Relaxed structures from a DFT study of N on O's site near the interface of amorphous Al2O3 on amorphous InGaZnO4

They can include metastable forms and reference structures, such as a clean host or a free molecule. Learned potentials proposed many of the starting structures, and made any amorphous part.

A periodic cell (Al104Ga40In40NO315Zn40, charge +5), relaxed in HSE06:
540
Lattice="11 11 0 -11 11 0 0 0 25.6374" pbc="T T T"
Ga -2.716 3.608 0.197
O 0.259 9.814 0.237
O 0.304 21.054 0.184
O -3.463 9.432 0.26
O 7.534 9.418 0.261
Ga -2.66 14.667 0.274
In 2.564 3.837 0.453
In 2.572 14.885 0.461
O 5.629 7.141 0.636
Zn 6.732 11.148 0.571
O -5.302 7.145 0.677
Zn -4.087 11.221 0.689
Zn 3.546 11.445 0.666
Zn -7.424 11.601 0.702
In -0.154 5.995 0.95
Ga -5.321 16.243 0.924
In -1.615 9.002 1.01
Ga 5.679 16.227 1.025
O -2.063 16.311 0.997
In 3.549 18.402 1.025
In -1.579 20.157 1.018
O -2.052 5.156 1.125
O 1.333 7.519 1.123
In 3.527 7.453 1.059
O 5.811 14.133 1.139
In -0.058 17.117 1.089
O 1.37 18.752 1.139
O -5.189 14.138 1.19
O 3.827 16.324 1.251
O 3.811 5.246 1.388
Zn -0.123 2.514 1.47
O 3.277 9.646 1.541
O -2.002 2.516 1.571
O 3.022 13.145 1.613
O -1.85 13.685 1.619
Zn 0.072 13.842 1.567
O -7.758 9.976 1.713
O 0.383 11.89 1.697
Zn 1.418 9.486 1.818
Zn -9.621 9.672 1.864
O -7.839 13.257 1.857
O 0.866 4.21 1.982
O 5.49 11.221 2.103
O 0.9 15.494 2.163
O -5.147 11.339 2.442
O -1.275 18.537 2.41
O 0.695 0.979 2.471
O -1.361 7.437 2.464
O -2.172 10.467 2.49
Ga 5.683 12.981 2.503
O 8.925 10.476 2.622
Zn -2.738 16.935 2.647
Ga -5.2 13.166 2.699
O -4.761 16.446 2.724
O -4.642 5.469 2.824
Zn -2.594 5.77 2.905
O -6.753 7.661 3.001
O 4.168 7.556 3.098
Ga -0.583 11.172 3.057
Zn 4.49 4.669 3.266
Ga -8.805 12.704 3.3
Zn -2.326 2.725 3.433
In -6.709 9.8 3.446
In 4.275 9.809 3.383
Ga 2.819 12.952 3.411
O 0.401 9.565 3.496
Ga 10.389 11.129 3.474
Zn -1.867 13.81 3.523
Ga 1.338 4.731 3.621
O 7.055 12.781 3.745
O 0.436 20.552 3.708
O -3.603 13.041 3.817
O 0.891 6.463 3.943
Ga -0.354 7.847 3.948
O 4.572 13.556 3.882
In -3.625 10.818 4.042
Zn 4.965 15.551 3.953
Ga 1.058 15.762 4.032
O 1.047 17.66 3.961
Ga -0.379 18.837 3.99
In 6.003 7.204 4.138
O 2.88 11.25 4.06
In -4.996 7.209 4.161
O 6.112 9.277 4.15
O -6.002 13.993 4.196
Zn 2.926 18.008 4.245
Zn 2.728 7.088 4.316
O -4.949 9.268 4.346
In 7.502 10.754 4.307
O -1.641 4.288 4.377
O 3.015 5.097 4.449
O -7.983 11.445 4.395
O 1.646 13.96 4.352
O -0.955 15.273 4.378
O -3.074 17.516 4.449
O 1.41 3.007 4.487
O -0.802 12.262 4.506
O 3.23 16.114 4.571
O -1.123 1.367 4.707
O -3.056 6.78 4.805
Zn 1.619 10.116 5.02
O -7.877 8.79 5.12
O 2.975 8.763 5.159
Zn -9.286 10.068 5.183
Ga -4.552 13.62 5.359
O 6.267 15.047 5.377
Zn -0.411 3.191 5.51
Ga 5.777 13.261 5.462
O -2.474 10.091 5.627
O -0.444 8.005 5.746
O 8.885 9.926 5.676
Zn 0.234 13.79 5.699
O -0.782 18.381 5.737
O -4.897 11.857 5.814
In -2.146 16.203 5.762
In -2.881 4.961 5.929
Zn -6.9 11.748 6.027
O 6.718 11.786 6.039
In 2.587 3.825 6.113
O -5.812 6.74 6.081
O 5.211 7.006 6.07
O 0.952 15.838 6.108
In 2.88 14.938 6.321
O -3.47 14.616 6.395
In -2.409 8.116 6.478
In -1.121 11.392 6.493
Zn 0.873 17.656 6.455
O 4.261 13.255 6.584
O -10.312 10.58 6.695
O 0.84 10.618 6.72
O 0.751 4.472 6.847
In 9.785 11.499 6.755
Zn 0.232 6.451 6.896
In -6.902 8.243 6.928
In 3.878 8.322 6.974
O -7.495 13.281 7.045
In -2.192 19.321 7
Zn 2.865 11.889 7.147
O -1.043 13.432 7.116
O -1.22 2.576 7.186
O 1.636 13.421 7.189
O -1.724 6.24 7.333
O -6.585 10.307 7.307
O -5.838 15.521 7.289
N 3.997 4.934 7.373
O 4.213 10.378 7.354
Zn -5.377 5.381 7.467
Zn 6.335 6.419 7.48
O -2.683 17.25 7.452
O 1.932 18.796 7.529
O 1.705 7.676 7.639
In -4.418 10.69 7.582
O -3.965 8.64 7.722
O -3.648 4.369 7.767
In 6.431 10.83 7.834
O 6.997 8.755 7.937
Ga 0.842 9.287 8
O 4.012 15.451 7.989
Ga 0.934 20.336 7.998
O -2.502 11.391 8.103
O 3.716 5.779 8.193
In -2.858 13.553 8.276
O 8.506 11.355 8.422
O -0.751 19.762 8.526
O -4.811 12.827 8.566
Ga -6.559 13.344 8.643
In 8.071 13.565 8.6
Ga 4.445 13.703 8.569
In 0.138 3.342 8.75
O -0.833 9.083 8.748
O 6.098 12.856 8.698
In 0.294 14.006 8.771
Zn -2.65 5.581 9.025
O -6.72 8.296 9.041
O 4.314 8.313 9.065
Ga -6.973 10.159 9.23
O 3.405 12.144 9.169
O 0.07 1.243 9.322
O -4.987 6.077 9.341
Ga 3.935 10.198 9.269
O 2.037 9.746 9.388
O -8.968 9.758 9.396
O -1.73 14.913 9.371
Zn -2.678 16.559 9.374
O -4.75 17.098 9.422
O -7.363 11.95 9.52
Zn 2.29 7.578 9.603
O 0.026 12.11 9.577
Zn 2.347 18.614 9.613
O -1.645 3.943 9.676
In -4.602 8.133 9.701
O -5.057 10.275 9.72
O 1.643 3.985 9.946
In 6.393 8.28 9.918
O 5.73 10.411 9.908
In -1.553 10.925 10.001
Zn -9.258 11.608 9.996
O -6.609 14.589 10.047
O 1.647 14.902 10.015
Zn 1.722 11.516 10.161
Ga -0.905 18.975 10.234
O -2.659 7.123 10.274
Ga -0.979 7.934 10.256
Ga 4.813 5.382 10.392
O 0.524 6.942 10.448
In 9.563 11.326 10.444
O 4.54 14.43 10.388
O 0.58 17.962 10.414
O -2.588 18.213 10.402
Zn -4.69 12.071 10.527
O -2.81 12.516 10.522
Ga 4.769 16.281 10.453
Zn 6.095 12.321 10.634
O 8.025 12.738 10.666
O 3.308 6.474 10.79
O 3.295 17.426 10.772
Ga 2.848 3.091 11.086
Ga 2.872 14.036 11.19
O -1.12 20.47 11.321
O -1.225 9.405 11.39
O -8.864 12.517 11.637
In 1.203 16.337 11.618
In 1.232 5.392 11.693
O 2.196 12.437 11.736
In -1.834 3.098 11.75
O -7.561 9.365 11.841
In -1.854 13.768 11.844
O 3.414 9.376 11.892
Ga -6.731 7.515 12.024
O -5.066 8.474 12.003
O -5.535 5.929 12.1
O 5.49 5.956 12.064
Zn -3.469 6.395 12.064
Ga 4.243 7.547 12.054
O 5.918 8.511 12.051
O -5.66 12.224 12.164
O -0.122 14.731 12.225
Zn -3.382 17.34 12.151
O -0.043 3.799 12.32
O 5.241 12.25 12.313
O -0.859 1.102 12.435
O 2.911 4.281 12.438
O -2.893 15.534 12.378
O -2.89 4.662 12.504
Zn -6.006 10.355 12.464
Zn 4.953 10.382 12.539
O 2.849 15.286 12.503
O -0.854 12.066 12.831
Ga 0.926 1.299 12.964
Ga 0.968 12.278 13.083
Ga -1.15 20.014 13.136
Ga -1.19 8.996 13.203
O -2.683 7.813 13.293
Ga -8.7 9.119 13.303
O -2.659 18.858 13.271
Ga 2.278 9.115 13.357
O 0.556 19.297 13.434
Zn 4.37 4.903 13.461
O 3.24 7.349 13.542
O 0.544 8.281 13.473
Zn 4.342 15.888 13.494
O 3.256 18.377 13.523
O 0.581 16.636 13.649
Ga -5.033 13.032 13.657
Ga 5.983 13.052 13.743
O -3.175 13.197 13.73
O 0.714 5.625 13.756
Ga -4.301 8.479 13.83
O -9.48 10.78 13.828
O 7.849 13.223 13.791
Ga 6.731 8.505 13.862
O 1.557 10.761 13.922
O -5.11 14.83 14.004
Al 0.03 15.022 14.022
Al 0.054 4.045 14.136
Al -3.259 4.119 14.134
O -4.769 10.226 14.091
O 6.266 10.246 14.125
O 5.892 14.846 14.062
Al -3.25 15.083 14.059
O 1.002 13.583 14.324
O 0.819 2.448 14.352
O 9.531 10.047 14.607
Al 0.661 7.024 14.739
O -1.493 9.954 14.713
Al 0.637 18.003 14.669
In -1.682 12.066 14.832
O -1.568 14.848 14.837
O -1.574 3.866 14.901
In 9.304 12.135 14.851
O -3.533 16.632 15.003
O -3.546 5.622 15.105
O -7.901 9.276 15.088
O 3.153 9.257 15.106
O 5.733 7.636 15.237
O 4.136 5.712 15.343
Al -7.369 7.546 15.338
O -5.269 7.647 15.258
O -5.693 12.482 15.333
Al 3.658 7.531 15.35
O 5.346 12.489 15.414
O 4.124 16.735 15.361
Al -9.079 10.485 15.573
O -0.807 18.297 15.621
O -0.783 7.251 15.698
Al 1.982 10.458 15.66
Al -4.839 10.97 15.692
Al 6.194 10.973 15.734
O 3.053 3.412 15.781
O 2 6.814 15.826
O 3.072 14.442 15.826
Al -5.162 16.728 15.826
O 1.966 17.806 15.761
Al -5.187 5.743 15.876
Al 1.384 2.525 16.082
O 0.669 4.262 16.094
Al 2.456 5.063 16.078
Al -2.361 6.524 16.107
Al 1.406 13.56 16.077
O 0.665 15.297 16.135
Al 2.446 16.082 16.1
Al -2.369 17.537 16.053
Al -1.177 20.033 16.095
Al -1.149 8.991 16.202
O -3.205 11.369 16.218
O 8.161 8.305 16.323
O 7.84 11.348 16.262
O -8.761 12.014 16.286
O 2.242 12.032 16.297
O 0.482 20.709 16.341
O -2.821 8.267 16.398
O 0.528 9.657 16.362
Al -6.4 13.801 16.368
Al 4.594 13.809 16.414
O -0.498 1.889 16.511
O -0.468 12.905 16.456
Al -1.201 3.597 16.716
Al -1.162 14.615 16.659
O -5.475 9.786 16.817
O 5.538 9.775 16.822
O -5.242 15.133 16.75
O 5.732 15.144 16.805
Al 6.504 8.241 16.949
Al -4.493 8.251 16.955
O -2.074 5.167 17.248
O -2.915 13.844 17.239
O -2.07 16.179 17.182
O -7.06 7.703 17.296
O 3.984 7.68 17.303
O 8.062 13.847 17.278
O -4.361 6.422 17.406
O -4.321 17.417 17.352
Al -3.711 15.351 17.609
Al -3.738 4.366 17.65
O -8.266 10.216 17.728
O 2.745 10.194 17.684
O 2.522 5.204 17.849
Al 4.192 9.328 17.85
Al -3.103 12.193 17.77
Al 7.897 12.194 17.809
Al -6.821 9.342 17.853
O -6.691 12.977 17.889
O 4.278 12.955 17.905
O 2.526 16.24 17.867
Al 0.997 20.616 18.04
O 1.533 2.569 18.066
Al 1.017 9.597 18.065
Al -8.331 12.084 18.115
Al 2.628 12.081 18.121
O 1.533 13.593 18.06
Al 2.719 6.882 18.295
Al 2.717 17.907 18.333
O -0.843 9.1 18.445
O -0.667 3.517 18.528
O -0.681 14.539 18.497
O -0.838 20.108 18.473
Al 1.15 4.313 18.625
O 1.369 7.964 18.565
O -4.514 11.573 18.638
Al -0.118 12.807 18.625
Al 1.141 15.327 18.608
O 1.375 19.004 18.586
Al -0.112 1.79 18.657
O -4.272 8.528 18.733
O 6.721 8.505 18.727
O 6.475 11.557 18.652
O -1.676 11.822 18.729
O 0.86 11.206 18.817
O 9.311 11.843 18.796
O 0.116 5.751 18.908
O -10.167 11.191 18.859
O 0.12 16.781 18.876
Al -3.793 17.795 19.15
Al -1.555 5.064 19.23
Al -3.797 6.82 19.167
Al -1.538 16.079 19.194
O -2.057 6.859 19.346
Al -0.307 7.447 19.252
O -3.542 15.779 19.318
O -2.056 17.865 19.326
Al -0.304 18.464 19.258
O -3.552 4.788 19.357
Al 5.086 12.533 19.429
Al -5.866 12.561 19.437
O -6.46 9.377 19.642
O 4.545 9.38 19.634
Al -1.526 10.299 19.602
Al 9.482 10.296 19.613
Al -4.619 10.006 19.776
Al 6.375 9.996 19.781
O 3.461 6.742 19.908
O -7.628 11.933 19.855
O 3.351 11.898 19.86
O 3.44 17.771 19.946
O 1.901 4.237 20.311
O 1.857 15.252 20.327
O -5.059 6.441 20.371
O 5.956 6.412 20.368
O 0.431 12.902 20.432
O -5.011 13.836 20.448
O 5.914 13.882 20.362
O 0.481 1.873 20.518
O 8.006 10.124 20.492
O -3.004 10.181 20.482
Al -6.173 7.8 20.739
Al 4.817 7.771 20.709
Al -10.034 11.183 20.713
Al 0.944 11.188 20.696
O 2.054 9.749 20.827
Al -4.834 15.645 20.773
Al 6.122 15.684 20.771
O -1.255 4.668 20.946
Al -7.189 10.542 20.913
Al 3.715 10.48 20.901
O -5.41 11.397 20.865
O 5.609 11.411 20.893
O -1.242 15.74 20.925
Al 2.951 5.485 21.028
O 0.096 7.489 20.976
O -8.894 9.853 20.981
O -0.566 10.327 21.041
Al 2.93 16.483 21.033
O 0.122 18.501 20.991
O -0.535 21.339 21.054
Al 1.337 3.025 21.448
Al 1.286 13.994 21.44
O -4.833 8.836 21.476
O 6.132 8.814 21.463
O 4.372 4.586 21.645
O 4.353 15.598 21.638
Al 1.647 8.151 21.741
Al 6.516 12.804 21.678
Al 0.029 5.779 21.772
Al -4.399 12.689 21.795
Al 0.048 16.782 21.788
Al 1.692 19.141 21.776
O -7.407 8.188 22.026
O 3.586 8.175 22.002
O 1.797 6.256 22.115
Al 7.575 9.531 22.087
Al -3.405 9.633 22.105
O -2.729 13.332 22.235
O 8.178 13.278 22.21
O 1.803 17.257 22.15
O -3.847 4.83 22.293
O -3.793 15.837 22.288
Al -2.163 4.157 22.401
O -8.281 13.412 22.449
Al -2.099 15.163 22.372
O 0.973 11.439 22.512
O 2.664 13.431 22.478
O 0.442 3.931 22.611
O 0.395 14.936 22.603
O -7.054 10.907 22.732
O 3.835 10.896 22.691
Al -0.398 10.204 22.834
O -10.075 11.408 22.849
Al -0.508 21.015 22.775
Al -6.848 14.361 22.899
Al 4.103 14.364 22.881
O -1.982 19.889 22.879
O -1.223 5.964 23.025
O -1.958 9.07 22.97
O -3.965 11.121 23.018
O 7.056 10.994 23.084
O -5.385 13.388 23.134
O 5.573 13.384 23.065
O -1.195 16.88 23.115
O 0.753 8.825 23.258
Al -8.424 11.826 23.256
Al 2.446 11.821 23.282
O 0.747 19.788 23.274
Al 4.113 7.843 23.623
Al -6.848 7.903 23.642
Al 5.317 10.765 23.638
Al -4.429 5.723 23.714
O -5.97 6.438 23.679
O 5.022 6.389 23.665
Al -1.748 7.449 23.699
Al -5.598 10.804 23.739
Al 8.332 12.261 23.675
Al -4.424 16.706 23.686
Al -2.321 12.645 23.837
Al -1.742 18.37 23.788
O 9.766 11.266 23.98
O -1.748 3.647 24.169
O -3.419 7.126 24.204
O 5.327 9.078 24.229
O -1.009 11.473 24.179
O -1.682 14.485 24.205
O -3.432 18.091 24.243
Al 0.022 3.769 24.263
O -5.633 9.11 24.262
Al 0.102 14.878 24.297
O 4.035 14.445 24.646
Al 0.463 0.594 24.733
O -6.951 14.426 24.687
O 2.79 7.941 24.761
O 2.834 19.074 24.787
O 2.138 11.441 24.938
O -8.719 11.645 24.94
Al 1.017 8.328 24.975
Al -5.266 13.599 25.02
Al 5.666 13.601 24.969
Al 1.046 19.414 25.017
O -4.337 4.549 25.087
O 5.123 11.77 25.094
O 7.444 12.869 25.102
O -4.337 15.521 25.065
O 0.351 2.304 25.225
O 0.989 4.916 25.159
O -0.756 7.593 25.183
Al -4.461 8.168 25.199
Al 6.516 8.171 25.186
O -5.77 11.774 25.242
O -3.474 12.922 25.195
O 0.985 16.092 25.198
O -0.738 18.717 25.225
O 0.614 13.515 25.297
Al 0.439 11.669 25.465
